BaAu2SiTe3Se (#1) (under uniaxial strain of +1.6% in the [100] direction, other dimensions fixed) was studied in DFT-PBEsol, where its energy relative to the unstrained cell equals 0.886 meV/atom and its uniaxial stress, positive in tension equals 0.583 GPa.
Within PET-OMat-S (machine-learned potential), zincblende gallium(III) antimonide (#216) (ε_biax = +2.4% in the (111) plane) is found to have an energy relative to the unstrained cell of 10.47 meV/atom and a mean in-plane stress, positive in tension of 2.173 GPa.
Within PBEsol+D3(BJ), Cs2SrF4 (I4/mmm) (+1% biaxial strain in the (001) plane, other dimensions held) is found to have an energy relative to the unstrained cell of 1.578 meV/atom and a mean in-plane stress, positive in tension of 1.110 GPa.
Within PBEsol+D3, cubic zinc dioxide (ε_biax = +1% in the (110) plane) is found to have an energy relative to the unstrained cell of 1.808 meV/atom and a mean in-plane stress, positive in tension of 2.982 GPa.
Within DFT-PBEsol, In5AlP4Sb2 (#156) (under uniaxial strain of +1.5% in the [1-100] direction, other dimensions fixed) is found to have an energy relative to the unstrained cell of 1.852 meV/atom and a uniaxial stress, positive in tension of 1.423 GPa.
Cd2Zn2Se3Te (#6) (under +4.5% shear between [001] and [010]) was studied in DFT-PBEsol, where its energy relative to the unstrained cell equals 3.100 meV/atom and its shear stress equals 0.831 GPa.
Ba2HfZrO6 (#225) (ε_biax = -2% in the (001) plane) was studied in MACE-MPA-0+D3(BJ) (machine-learned potential), where its energy relative to the unstrained cell equals 13.86 meV/atom and its mean in-plane stress, positive in tension equals -7.789 GPa.
Within SevenNet-0 (machine-learned potential), AlNbO4 (aluminum orthoniobate) (#30) (+1.6% axial strain in the [100] direction) is found to have an energy relative to the unstrained cell of 2.120 meV/atom and a uniaxial stress, positive in tension of 4.056 GPa.
Within DFT-r2SCAN, BeZn4S3Te2 (#160) (ε_biax = -1% in the (10-10) plane) is found to have an energy relative to the unstrained cell of 1.620 meV/atom and a mean in-plane stress, positive in tension of -1.195 GPa.
Within rSCAN, half-Heusler titanium cobalt antimonide (#216) (-1% axial strain in the [110] direction) is found to have an energy relative to the unstrained cell of 1.166 meV/atom and a uniaxial stress, positive in tension of -2.090 GPa.
Within r²SCAN+D3(BJ)-ATM, 4H-stannic sulfide (under +2.25% shear between [1-100] and [11-20]) is found to have an energy relative to the unstrained cell of 1.815 meV/atom and a shear stress of 1.111 GPa.
zincblende cadmium(II) selenide (#216) (-1% axial strain in the [110] direction) was studied in DFT-PBEsol, where its energy relative to the unstrained cell equals 0.401 meV/atom and its uniaxial stress, positive in tension equals -0.441 GPa.
TiRuAl2 (#216) (ε_biax = +1.2% in the (001) plane) was studied in PET-MAD-S 1.6 (machine-learned potential), where its energy relative to the unstrained cell equals 1.598 meV/atom and its mean in-plane stress, positive in tension equals 1.564 GPa.
Within DFT-PBEsol, InGa4AlSb6 (#156) (-4.5% axial strain in the [11-20] direction) is found to have an energy relative to the unstrained cell of 14.52 meV/atom and a uniaxial stress, positive in tension of -3.649 GPa.
Al2B3N5 (#119) (ε_biax = -1% in the (100) plane) was studied in PET-MAD-S 1.6 (machine-learned potential), where its energy relative to the unstrained cell equals 3.661 meV/atom and its mean in-plane stress, positive in tension equals -7.850 GPa.
SnPb2CGe2 (#119) (under +1.8% shear between [001] and [110]) was studied in MACE-MPA-0 (machine-learned potential), where its energy relative to the unstrained cell equals 0.708 meV/atom and its shear stress equals 0.481 GPa.
K2CaH3F (#71) (ε_biax = +0.5% in the (001) plane) was studied in DFT (LDA), where its energy relative to the unstrained cell equals 0.222 meV/atom and its mean in-plane stress, positive in tension equals 0.396 GPa.
MgCdHg4Te6 (P3m1) (+1.5% biaxial strain in the (0001) plane, other dimensions held) was studied in PET-OMat-S (machine-learned potential), where its energy relative to the unstrained cell equals 4.111 meV/atom and its mean in-plane stress, positive in tension equals 1.171 GPa.
SnPbGe3Si3 (Pm) (-1.6% biaxial strain in the (001) plane) was studied in WC, where its energy relative to the unstrained cell equals 5.865 meV/atom and its mean in-plane stress, positive in tension equals -2.345 GPa.
MgBeZnSe3 (#156) (under +3.6% shear between [1-100] and [0001]) was studied in MACE-MPA-0+D3(BJ) (machine-learned potential), where its energy relative to the unstrained cell equals 1.431 meV/atom and its shear stress equals 0.560 GPa.
K2Na2MgZn3P4 (#42) (under uniaxial strain of +3% in the [100] direction, other dimensions fixed) was studied in DFT-PBEsol, where its energy relative to the unstrained cell equals 5.085 meV/atom and its uniaxial stress, positive in tension equals 2.457 GPa.
Within DFT-r2SCAN, hexagonal diamond Si (P63/mmc) (+3% biaxial strain in the (10-10) plane, other dimensions held) is found to have an energy relative to the unstrained cell of 26.32 meV/atom and a mean in-plane stress, positive in tension of 6.551 GPa.
Within MACE-MPA-0+D3(BJ) (machine-learned potential), Cd2Zn3S3Se2 (#44) (ε_biax = +3% in the (010) plane) is found to have an energy relative to the unstrained cell of 13.88 meV/atom and a mean in-plane stress, positive in tension of 3.175 GPa.
Rb2VCl3F (#71) (under uniaxial strain of +2.4% in the [001] direction, other dimensions fixed) was studied in CHGNet 0.3.0 (machine-learned potential) (remark: not the ground state), where its energy relative to the unstrained cell equals 1.009 meV/atom and its uniaxial stress, positive in tension equals 0.438 GPa.